Task: estimate the the study of doping limits (r2SCAN, against HSE06's band edges) result for orthorhombic CdGeRb2Se4 (space group Fddd, No. 70).
Answer: p-type Fermi-level pinning energy above the valence-band maximum 0.42 eV and EC − EF at the n-type doping limit 0.63 eV

Task: estimate the r2SCAN meta-GGA result for tetragonal InLu15O64V16 (space group I-4m2, No. 119).
Answer: mean atomic volume 12.7 Å^3/atom

Q: What does r2SCANh give for tetragonal Be8Cd7Ge16HgP32 (space group I-4, No. 82)?
A: The calculated SOC-corrected band gap is 1.72 eV, the density is 4.22 g/cm³ and the energy relative to the most stable decomposition products is 44 meV per atom.

Task: estimate the r2SCAN meta-GGA result for orthorhombic LiTi63 (space group Fmm2, No. 42).
Answer: formation energy 0.03 eV per atom

Task: estimate the HSE06 hybrid DFT result for kyawthuite (bismuth antimonate).
Answer: calculated smallest direct gap 4.57 eV

Task: estimate the r2SCAN meta-GGA result for Zr5Se (space group C2/m).
Answer: total magnetic moment per atom 0.00 μB per atom

Q: What does r2SCAN meta-GGA give for the (1 1 2) face of monoclinic Au8BaSn3Sr2 (space group C2/m, No. 12)?
A: The ΔE_ads(COOH) at the r²SCAN level is -1.55 eV, the ΔE_ads(HCOO) at the r²SCAN level is -2.62 eV and the r2SCAN adsorption energy difference (COOH minus HCOO) is 1.073 eV.

Task: estimate the derived from the study of a defect (r2SCAN, against HSE06's band edges), and from the study of self-trapping (r2SCAN, with the carrier's self-interaction removed) result for monoclinic Al2O7Si2 (space group C2/c, No. 15).
Answer: energy change on substituting a proton for a hole -1.28 eV

Task: estimate the r2SCAN meta-GGA result for Sr4Cu2O7 (space group C2/m).
Answer: formation energy -2.06 eV per atom

Q: What does r2SCAN meta-GGA give for Hf3CS3 (space group I4132)?
A: The rigidity modulus is 88 GPa and the tensile modulus is 210 GPa.

Task: estimate the r2SCAN+rVV10 result for rhombohedral tristrontium aluminate (Sr3Al2O6) (space group R-3c, No. 167).
Answer: formation energy -3.24 eV per atom
In the lab, Sr3Al2O6 (Pa-3) shows a formation enthalpy of -844.79 kcal/mol (298 K).

Task: estimate the r2SCAN meta-GGA result for the (121) surface of Ca16Ge15SiO48 (space group P-1).
Answer: E_surf 1.34 J/m^2

Q: What does r2SCAN+rVV10 give for monoclinic CuGa5Te8 (space group C2, No. 5)?
A: The formation energy is -0.37 eV per atom.

Q: What does the study of a molecule's splitting in DFT (r2SCAN, on a path from the gas that only a learned potential relaxed) give for the (110) surface of LaCoNi4 (space group Cmmm) (remark: on the LaNi side of (110))?
A: The kinetic barrier to dissociative adsorption of H2S gas with the r2SCAN meta-GGA is 0.00 eV.

Task: estimate the derived from HSE06, and from the study of self-trapping (r2SCAN+rVV10, with the carrier's self-interaction removed), with any spin-orbit correction result for triclinic In2S3Si (space group P-1, No. 2).
Answer: calculated Eg (incl. any SOC shift) − STH level depth 1.13 eV

Task: estimate the r2SCAN meta-GGA result for orthorhombic O48Rh16SbW7 (space group Fmmm, No. 69) (non-spin-polarized).
Answer: mean atomic volume 10.8 Å^3/atom